Simulation summary

Formula; Case; Functional; Remark; Result
N-on-O substitutional defect near the amorphous HfO2/amorphous InGa3Zn2O8 heterointerface; at a depth of 0.1 Å in amorphous InGa3Zn2O8 from interface 1, with 2 Hf and 1 In nearest neighbors; HISS; "one site in one model; includes a wider rearrangement of the stack; not converged with the cell's size; the same calculation in HSE06 missed its lab check"; ε(+5/+4) − E_VBM, a-InGa3Zn2O8 2.32 eV
interstitial Ga near the interface of amorphous Al2O3 on amorphous InGa3Zn2O8; 1.8 Å into the amorphous InGa3Zn2O8 from interface 1, bonded to 4 O at charge +3, bonded to 3 O + 1 Zn at charge +1; TASK; "one site in one model; the glass itself may hold the carrier; includes a wider rearrangement of the stack; not converged with the cell's size; an unsure charge correction; its depth differs with its charge; the same calculation in HSE06 missed its lab check"; ε(+3/+1) − E_VBM, a-InGa3Zn2O8 1.97 eV